Computed values

We ran r2SCAN on the point defect V_Sr^× in SrCuP (P63/mmc) (supercell size: 24 atoms) and found that its mean radial shift ⟨Δr⟩ of the defect's first neighbours (negative if inward) is -0.021 Å and its max. displacement of host atoms is 0.075 Å.
When the point defect V_S^× in Al2CS (R-3m) (supercell size: 28 atoms) is calculated with PBEsol, the mean radial shift ⟨Δr⟩ of the defect's first neighbours (negative if inward) is -0.002 Å and the max. displacement of host atoms is 0.065 Å.
When the point defect Sr_Sn^× in SrSnO3 (Imma) (supercell size: 30 atoms) is calculated with PBEsol, the mean radial shift ⟨Δr⟩ of the defect's first neighbours (negative if inward) is 0.195 Å and the max. displacement of host atoms is 0.230 Å.
We ran PBEsol on the point defect Hf_Ti^× in Pb2HfTiO6 (Pmm2) (supercell size: 40 atoms) and found that its mean radial shift ⟨Δr⟩ of the defect's first neighbours (negative if inward) is 0.095 Å and its max. displacement of host atoms is 0.136 Å.